compound; case; theory; remark; result
Mo(111) with one Mo atom 5.2 Å below the surface replaced by C; C moves off-site on relaxation; r2SCAN+rVV10 on rescaled rev-vdW-DF2 geometries; the same calculation in rev-vdW-DF2 missed its lab check on pure metals; substitution energy (C taken from gaseous CH4 minus 2 H2, Mo returned to solid Mo) 4.30 eV
boron replacing one cobalt atom in the outermost layer of the (110) surface of CoSi2 terminated by cobalt and silicon; -; r2SCAN+rVV10 on rescaled rev-vdW-DF2 geometries; the same calculation in rev-vdW-DF2 missed its lab check on pure metals; "substitution energy (B taken from gaseous BH3 minus 3/2 H2, Co returned to ferromagnetic solid Co) 0.19 eV; segregation energy (from the like site 3.8 Å deep, negative if this site is favored) -0.30 eV"